Formula  Space group  Case  Functional  Remark  Result
monoclinic zirconium(IV) oxide  -  Ta$_\text{Zr}$ defect, total spin moment of 0 μB in the +1 charge state and 1 μB in the 0 charge state  HSE06 + one-dimensional multiphonon theory  from an extrapolated curve; near or past the s-wave limit, so it only shows fast capture; such values missed their lab check badly, and real capture can be far faster  direct multiphonon capture cross-section at 300 K (electron capture at charge +1) 5e-13 cm²; direct multiphonon capture cross-section at 150 K (electron capture at charge +1) 1.1e-12 cm²; direct multiphonon capture cross-section at 450 K (electron capture at charge +1) 3e-13 cm²; direct multiphonon capture coefficient at 300 K (electron capture at charge +1) 3.3e-06 cm³/s; activation energy of the capture cross-section near 300 K (electron capture at charge +1) -0.03 eV
NbN (niobium(III) nitride)  #187  migration of the Sb interstitial  DFT (r2SCAN)  -  Bader charge of Sb (at the transition state) 0.24 e; magnetic moment of Sb (at the transition state) 0 μB; relaxation volume (at the transition state) 32.4 Å³; shortest Sb-N distance (at the transition state) 2.05 Å; shortest Sb-Nb distance (at the transition state) 2.38 Å
amorphous InGaZnO4 with 6.9 OH per nm²  -  band of the Ga-O stretch of OH bonded to Ga and Mo (one mode per cell) at the reacting site before the step O-H* + O-MoO2Cl* → (O)2MoO2* + HCl (earlier: MoO2Cl2 binds at O-H and loses Cl as HCl), 1.2 nm² cell  r2SCAN+rVV10  such values missed their lab check in r2SCAN+rVV10; one small patch, and a learned potential made the glass  harmonic wavenumber 587 cm-1; harmonic wavenumber with D in place of H 558 cm-1
gaseous SbH2Ph  -  name: dihydrido(phenyl)antimony  G0W0@ωB97X-D3(BJ)//ωB97X-D3(BJ)  not checked against measurements  binding energy of occupied level 8 (counted from the highest, with levels of like energy grouped) 14.6 eV; binding energy of occupied level 9 (counted from the highest, with levels of like energy grouped) 15.3 eV; binding energy of occupied level 10 (counted from the highest, with levels of like energy grouped) 16.9 eV; binding energy of occupied level 11 (counted from the highest, with levels of like energy grouped) 18.2 eV; binding energy of occupied level 12 (counted from the highest, with levels of like energy grouped) 19.6 eV; binding energy of occupied level 13 (counted from the highest, with levels of like energy grouped) 19.7 eV
the reaction SiClN(CH3)2* → N(CH3)2* + SiCl* on Co/Si-terminated CoSi2(110)  -  -  rev-vdW-DF2  -  N-Si distance in the transition state (breaking bond) 2.81 Å; magnitude of the transition state's imaginary frequency (rigid slab) 54 cm-1; net Bader charge on the adsorbate in the transition state -0.61 e; zero-point correction to the forward barrier -0.03 eV
4H-carborundum  -  H$_\text{i}$–Mg$_\text{Si}$, lowest formation energy configuration for each q  DD-r2SCAN  not checked against measurements  relaxation volume (charge 0) 9.9 Å³; slope of the formation energy with tensile biaxial strain in the (001) plane (charge 0) -272 meV/%; slope of the formation energy with tensile strain under uniaxial stress along [100] (charge 0, minimum over orientations) -141 meV/%; slope of the formation energy with tensile strain under uniaxial stress along [100] (charge 0, maximum over orientations) -86 meV/%
reaction Si$_2$H$_6$* → SiH$_3$SiH$_2$* + H* on Si-terminated Mo$_3$Si(110) precovered with 3.0 CO per nm²  -  1.35 nm² surface supercell  harmonic transition-state theory on rev-vdW-DF2  this method missed its lab check on clean surfaces' barriers; the saddle has no imaginary mode on a rigid slab  log10 of the reaction probability per collision from the gas (300 °C, if the layer doesn't block it) 0.0
gaseous SnCl3(SMe)  -  name: trichloro(methanethiolato)tin  G0W0@ωB97X-D3(BJ)//ωB97X-D3(BJ)  not checked against measurements  binding energy of occupied level 14 (counted from the highest, with levels of like energy grouped) 25.8 eV